Calculations on the 90° Shockley partial dislocation in gallium antimonide (GaSb) (F4̄3m) (Burgers vector 1/6⟨112⟩, line along ⟨110⟩, glide plane (111), core structure: glide set, with the single-period reconstruction, dipole array with cores 21 Å apart) with DFT (r2SCAN) (remark: not checked against measurements; the cell has little or no gap, so it may not be converged) yield a shortest Ga-Sb bond (at the Ga core) of 2.60 Å, a longest Ga-Sb bond (at the Ga core) of 2.75 Å and a Ga-Ga bond length (at the Ga core) of 2.53 Å.